Calculated properties

H₂O* → OH* + H* step on the (0001) facet of Ru precovered with 0.6 p-cymene per nm², 1.59 nm² cell, cymene: p-cymene | r2SCAN+rVV10//rev-vdW-DF2 (remark: the same calculation in rev-vdW-DF2 missed its lab check on clean surfaces' barriers; the clean surface's cell may differ in width) | TS energy shift, covered minus clean surface, gas-referenced: -0.13 eV
reaction HI* → H* + I* on Si-terminated NbSi₂(101̄2) precovered with 7.8 F per nm², periodic surface cell of 1.53 square nanometres | rev-vdW-DF2 (remark: this method missed its lab check on clean surfaces' barriers; the layer has a lower arrangement that the search missed; the barrier may be too high, as the path starts above the reactants' lowest state; the surface itself rearranges; counts from the reactant's rearranged layer; the top may be too high, as its layer is in a higher form than the reactant's) | TS energy shift, covered minus clean surface, gas-referenced: 0.50 eV
the reaction CoCp(CO)2* → CoCp(CO)* + CO* on Si-terminated CoSi2(111) precovered with 8.1 Cl per nm², 1.49 nm² cell | optB88-vdW//rev-vdW-DF2 (remark: the same calculation in rev-vdW-DF2 missed its lab check on clean surfaces' barriers; the surface itself rearranges; it binds differently on the clean surface) | TS energy shift, covered minus clean surface, gas-referenced: 1.25 eV
SiH₃N(CH₃)₂* dissociation to SiH₂N(CH₃)₂* + H* on the (111) face of Si-terminated NiSi₂ carrying 1.7 PF₃ per nm², periodic surface cell of 1.15 square nanometres | RPBE//rev-vdW-DF2 (remark: the barrier may be too high, as the path starts above the reactants' lowest state; the saddle has no imaginary mode on a rigid slab) | TS energy shift, covered minus clean surface, gas-referenced: -0.06 eV
step RhF₆* + B* → RhF₅* + BF* on Rh(111) with a preadsorbed B coverage of 23.8 nm⁻², periodic surface cell of 1.01 square nanometres | r2SCAN+rVV10//rev-vdW-DF2 (remark: the same calculation in rev-vdW-DF2 missed its lab check on clean surfaces' barriers; the layer has a lower arrangement that the search missed; the barrier may be too high, as the path starts above the reactants' lowest state; the surface itself rearranges; the layer rearranges into a lower form than its reference; only an estimate, as no saddle converged; the slab's lower magnetic state isn't used; further bonds break past the saddle) | TS energy shift, covered minus clean surface, gas-referenced: -2.01 eV
Si₃H₈(ads) → SiH₃SiHSiH₃(ads) + H(ads) on WSi₂(112) (tetragonal, Si termination, O precoverage 12.9 nm⁻²), periodic surface cell of 1.24 square nanometres | rev-vdW-DF2 (remark: this method missed its lab check on clean surfaces' barriers; the surface itself rearranges; may include a further rebuilding of the surface; it binds differently on the clean surface) | TS energy shift, covered minus clean surface, gas-referenced: 0.66 eV
reaction H2* → 2 H* on Al-terminated Al3Ti(110) precovered with 21.4 H per nm², periodic surface cell of 1.4 square nanometres | optB88-vdW//rev-vdW-DF2 (remark: the same calculation in rev-vdW-DF2 missed its lab check on clean surfaces' barriers; the barrier may be too high, as the path starts above the reactants' lowest state; the layer rearranges into a higher form than its reference, and a lower one may exist; DFT didn't follow the whole path; the clean surface's value is doubtful; it binds differently on the clean surface) | TS energy shift, covered minus clean surface, gas-referenced: 1.13 eV
the reaction Ni(acac)2* → Ni(CH3C(O)CHC(CH2)O)(acac)* + H* on Ni/Si-terminated NiSi(111) precovered with 2.6 N(CH3)2 per nm², 1.54 nm² cell, acac: acetylacetonate | rev-vdW-DF2 (remark: this method missed its lab check on clean surfaces' barriers; a lower path, on which other bonds change too, may exist; only an estimate, as no saddle converged; it binds differently on the clean surface) | TS energy shift, covered minus clean surface, gas-referenced: 2.60 eV